[PBEsol] titanium tantalum niobium nitride (TiTaNbN₃) (Imm2, No. 44), +0.5% uniaxial deformation along [010]: atomic volume = 10.2 Å3/atom
[PBE] AlScGaInO₆ (Cm, No. 8), -0.75% biaxial strain parallel to (001): calculated E_gap = 2.83 eV
[PBEsol] lithium copper antimonide (LiCuSb) (P6₃mc, No. 186): ΔHf = -0.28 eV/atom
[PBEsol] europium indium silicide (EuIn₂Si₂) (P4mm, No. 99), uniaxial [001] strain of +2.4%, laterally clamped: mean nearest-neighbour (NN) spacing = 2.815 Å, minimum first-shell distance around Si = 2.696 Å, longest center-to-vertex distance in the Si coordination polyhedron = 3.181 Å
[PBE+U] sodium tin vanadium oxide (NaSnVO₄) (Pmc2₁, No. 26): unit cell dimension a = 3.170 Å, unit cell dimension b = 5.507 Å, unit-cell parameter c = 9.764 Å
[PBE] ordered Mo₀.₅W₀.₅Co₂ (F-43m, No. 216): mean density of states in a window of roughly ±0.2 eV centred on EF = 1.664 states/eV per atom, spin polarization near the Fermi level = -13.94 %, maximum site-projected spin moment = 0.429 μ_B
[PBE] BaAl2TiO6 (R32): volumetric mass density = 4.976 g/cm3, mean nearest-neighbour (NN) spacing = 1.935 Å, unit cell dimension a = 5.348 Å, unit-cell parameter c = 13.55 Å, mean bond length between the Ti site and its 3 nearest neighbours = 1.907 Å
[LDA] MgCd2STe2 (Imm2), +1% biaxial strain in the (100) plane: E(ε) − E(0) = 1.284 meV atom⁻¹, average in-plane normal stress (+ tensile, − compressive) = 0.710 GPa
[PET-OMAD-S (machine-learned potential)] CuAu-ordered Ga2PAs (P-4m2), +1% biaxial strain in the (001) plane: E(ε) − E(0) = 1.439 meV atom⁻¹, average in-plane normal stress (+ tensile, − compressive) = 1.069 GPa
[HSE06] BN (P-6m2): calculated E_gap = 0.00 eV; vs expt.: BN (h-BN, P63/mmc): band gap 5.9 eV (approximate)
[PBEsol] Fe4PtNi3 (P4/mmm): unit cell dimension a = 3.568 Å, unit-cell parameter c = 7.198 Å, volumetric mass density = 10.77 g/cm3, mean nearest-neighbour (NN) spacing = 2.493 Å, minimum first-shell distance around Ni = 2.483 Å, longest center-to-vertex distance in the Ni coordination polyhedron = 2.586 Å
[PET-OMat-S (machine-learned potential)] lead gallium vanadium oxide (Pb₂GaVO₆) (P4/mmm, No. 123): C44 = 83.63 GPa, Poisson's ratio (Voigt–Reuss–Hill average) = 0.286, polycrystalline longitudinal sound velocity = 5.437 km/s, transverse sound velocity vt of the polycrystalline aggregate = 2.978 km/s, θD from the mean sound velocity = 429.6 K